Simulation summary

A gain peak (mostly the antisymmetric stretch of H bonded to two Si) in the infrared difference spectrum (after less before, reacting groups only, field normal to the surface, 20 cm-1 line width) of the step Si2H6(g) → Si2H5* + H* (at the two atoms of one dimer (bare Si and bare Ge)) on clean Si(001)-2×1 (2.4 nm² cell) was studied in r2SCAN+rVV10 (remark: not checked against measurements; this method's intensities are noisy on Si and Ge, and weak ones by twofold or more; the product may have lower forms), where its infrared intensity gained (per cell, as that of one line of the same height) equals 110 km/mol.
Within r2SCAN+rVV10, a gain peak (mostly the O-H stretch of hydrogen-bonded OH bonded to Mo and Si) in the infrared difference spectrum (after less before, reacting groups only, field normal to the surface, 20 cm-1 line width) of the step Mo(CO)6 → Mo(CO)5* + CO on α-cristobalite SiO2(101) with 4.9 single silanols per nm² (1.6 nm² cell) (remark: not checked against measurements; the product may have lower forms) is found to have an infrared intensity gained (per cell, as that of one line of the same height) of 1.6 km/mol.